Calculated properties

Calculations on Ba₂RhNi₂ (R-3m, No. 166) with r2SCAN yield a ΔEf of -0.13 eV/atom.

Calculations on ordered Mg₀.₅Zn₀.₅Si₀.₅Ge₀.₅O₃ (Cm, No. 8) with HSE06 yield a ΔEf of -2.10 eV/atom.